Computed values

HF2⁻-mediated Ga–O bond scission in the Ga2O3 model cluster GaF2(H2O)-OGa(OH)2(H2O) in water, 3 extra explicit H2O, [etchant] = 1 M, incoming ligand coordinates to the metal first; ωB97M-V/SMD//B3LYP-D4 (remark: this method missed its lab check; the metal has fewer neighbors than in many solids, so may react far more easily than its film; the metal may hold too few waters; ωB97M-V's barriers on metals are below measured ones; forms with a further bridge, which can be much lower, were left out); in vacuo electronic energy contribution to the free energy of activation at 25 °C: -43.9 kJ/mol; implicit solvation contribution to the free energy barrier at 25 °C: 84.5 kJ/mol; contribution of the zero-point energy change to the free energy of activation at 25 °C: -4.7 kJ/mol; thermal enthalpy correction to ΔG‡ (excluding ZPE) at 25 °C: -0.6 kJ/mol; entropy correction (-TΔS) to the Gibbs activation energy at 25 °C: -1.2 kJ/mol